Simulation summary

According to DFT (r2SCAN), H-segregated Cu(111)/wz-AlN(0001) coincidence interface, Al-terminated (one solute atom per 0.72 nm², matched at 13:9 surface cells, rotated by 13.9°, AlN strained by -2.2% and -2.2%) (remark: this method missed its lab check; an idealized interface, with no sites tried inside the AlN; the conductor would break within itself first) has a ΔW_sep per solute atom (Rice-Wang), solute on the Cu fracture surface, negative for embrittlement of -0.42 eV and a segregation-induced change in ideal work of fracture per unit area, solute ending up on the Cu fracture surface of -0.09 J/m².
At the ωB97M(2)//PBE0-D3(BJ) level, the gas-phase reaction VH4 + NH3 → VH3(NH2) + H2 (remark: not checked against measurements; the reactants first form a complex; the barrier from the reactants' complex may be much higher) shows a one-step barrier height in enthalpy at 298 K with respect to the free reactants of -61.1 kJ/mol.
According to optB88-vdW//rev-vdW-DF2, the reaction Mo((CH3)3CN)2(N(CH3)2)* → Mo((CH3)3CN)2* + N(CH3)2* on Mo(321) (remark: this method puts whole depositions too far uphill) has a reaction energy at infinite separation of the adsorbed species of -1.14 eV.
At the PBE0-D3(BJ)//ωB97X-D3(BJ) level, the gas-phase dissociative ionization e⁻ + FeCp(OH) → Fe(OH)⁺ + Cp + 2 e⁻ (remark: not checked against measurements) shows a reaction threshold energy from thermochemistry at 0 K of 11.15 eV.
At the ωB97M(2)//PBE0-D3(BJ) level, the gas-phase reaction AsH2(OSiMe3) → AsH2 + OSiMe3 (remark: not checked against measurements) shows a bond dissociation enthalpy, ΔH_298 of 341.5 kJ/mol.
According to LAK with a full core hole on r2SCAN geometries, an O atom (neighbours Ga at 1.81 Å (which has 4 O), Ga at 1.92 Å (5 O), In at 2.19 Å (6 O); 1.67 Å from the defect) at an O vacancy (charge +2; the missing O was bonded to 3 Ga; nearest metals Ga at 2.0 Å, Ga at 2.1 Å, Ga at 2.2 Å, Zn at 2.7 Å and Zn at 3.1 Å) in amorphous In-Ga-Zn oxide (In:Ga:Zn = 1:2:1) (1 eV broadening, energy scale calibrated to ZnO's measured peak) (remark: not checked against measurements; a learned potential made the glass) has an oxygen K-edge photoabsorption cross section at peak 1 of 3 of 1.35 Mb, a X-ray absorption cross-section σ at the 2nd of 3 O K-edge peaks of 0.62 Mb and a σ_abs at the 3rd of 3 O K-edge peaks of 0.50 Mb.
According to LDA on r2SCAN+rVV10 geometries, a metal-ferroelectric-metal stack of (001)-oriented P4mm PbTiO3 and Pt(001) electrodes at zero bias (25 cation planes thick, ending in TiO2, fcc Pt strained to fit the film, abrupt single-domain model) (remark: not checked against measurements; a band edge may be pinned at the Fermi level) has an out-of-plane electric field in the film (negative when opposite to the polarization) of -0.9 MV/cm.
According to r2SCAN ΔSCF on r2SCAN+rVV10 geometries, a surface Al atom (bonded to 3 O, and to C of the adsorbate; 0.6 Å above the adsorbate-free surface's top heavy atom) beside reacted GaEt3 (split into C4H10Ga (on Al and O) and C2H5 (on Al)) on bare α-Al2O3(0001) (coverage 0.73 per nm²) (remark: its lab check passed, but had no case like this; other products may be lower) has a XPS chemical shift of Al 2p3/2 from the substrate component of -1.06 eV, an Al 2p3/2 BE shift from the substrate line (initial-state part only) of -1.25 eV and an Al 2p3/2 XPS shift due to final-state effects, measured from the substrate's own peak of 0.19 eV.
According to transition-state theory on ωB97M-V//r2SCAN+rVV10, the reaction O-H* + Hf(NMe2)4 → O-Hf(NMe2)3* + HNMe2 (Hf(NMe2)4 = tetrakis(dimethylamido)hafnium) at a full inhibitor layer of (dimethylamino)trimethylsilane (bound by SiMe3(NMe2) + H* → SiC3H9* + C2H7N; 3.0 per nm²), less one molecule per cell, on hydroxylated monoclinic ZrO2 (-111) surface with a bridging OH density of 4.5 nm⁻² (1.33 nm² cell, gas at 10 Pa) (remark: not checked against measurements; with estimated vibrations) has a log10(r_net / s⁻¹) per site at 150 °C, competing reactions neglected of -0.3, a log10(r_net / s⁻¹) per site at 250 °C, competing reactions neglected of -1.4 and a log10(r_net / s⁻¹) per site at 350 °C, competing reactions neglected of -2.1.
According to LAK on r2SCAN geometries, SnO2 (P42/mnm) heavily doped with Sb to 1.1×10²¹ cm⁻³ (4.17% substitution of Sn) (periodic array of neutral dopants, at the undoped r2SCAN lattice, no spin-orbit coupling) (remark: the same calculation in HSE06 missed its lab check) has an optical effective mass of the conduction electrons of 0.404 m_e and an unscreened free-carrier plasma energy of 1.98 eV.
At the ωB97X-D3(BJ) level, the reactant complex of the gas-phase oxidative addition Rh(acac) + CH3OH → RhH(CH3O)(acac) (triplet; acac: acetylacetonate) shows a sum of Hirshfeld charges on the atoms of the first reactant of -0.13 e and a sum of atomic spin populations over the first reactant of 1.98.
At the LAK on r2SCAN geometries level, an In atom (bonded to 5 O; 3.88 Å from the defect) at interstitial H (charge -1; as H on metal; nearest metals Zn at 1.6 Å, Zn at 1.7 Å, In at 3.3 Å, Zn at 3.4 Å and Zn at 3.4 Å) in amorphous InGaZnO4 of low density (5.24 g/cm³) (remark: such values missed their lab check, which had only other elements; a learned potential made the glass; usually not the lowest form at this charge) shows a quadrupole coupling constant C_Q of ¹¹⁵In of 143 MHz.
At the HSE06-D3(BJ)//r2SCAN+rVV10 level, the reaction Sc* + 3 F* + 3 Hacac(g) → Sc vacancy + Sc(acac)3(g) + 3 HF(g) at a top Sc atom (originally bonded to 5 F) on ScF3(100) (5-fold-coordinated site) (1.62 nm² cell) (remark: r2SCAN+rVV10 missed its lab check on which materials etch; the vacancy's form may be peculiar to r2SCAN+rVV10) shows a ΔE_overall per atom removed of 4.50 eV.
At the PBEsol on rescaled r2SCAN geometries level, N bound to the Si vacancy in NiSi in Pnma (N next to 2 Si and 2 Ni, one Ni atom moved from its own site to a site of Si, including the vacancy's formation, N taken from NH3 with release of H2, removed Si referred to the pure element) (remark: not checked against measurements) shows a solution energy E_sol excluding zero-point energy of 4.29 eV and a solution energy including r2SCAN zero-point energy of 3.90 eV.
Experiment gives Pt2Si (I4/mmm) a work function of 5.6 eV (approximate mid-value of reported values). According to RPBE//rev-vdW-DF2, the Pt2Si(3 0 1) surface in I4/mmm (outer planes as cut: Pt/Si/Pt/Pt at depths of 0.0/0.3/0.6/1.3 Å, axes: 4.0 × 4.0 × 6.0 Å) (remark: not checked against measurements) has a work function of 4.94 eV.
According to DFT (r2SCAN), a defect pair of an interstitial hydrogen atom and phosphorus on the carbon site in 4H-SiC (in its lowest form at each charge) (remark: the pair may not be bound; not checked against measurements) has an Ω_rel for q = +2 with E_F at the valence-band maximum of 16.4 Å³, a relaxation volume at charge +2, Fermi level at the bottom of the conduction band of 17.1 Å³, a dΔE_f/dε for (001) in-plane biaxial strain (positive in tension), q = +2, ε_F = 0 at the VBM of -430 meV/%, a lowest slope of formation energy vs. tensile strain among defect orientations, uniaxial stress along [100], charge +2, Fermi level at the valence band maximum of -177 meV/% and a formation energy change per unit tensile strain under [100] uniaxial stress, highest value over orientations, q = +2, E_F at the valence band maximum of -166 meV/%.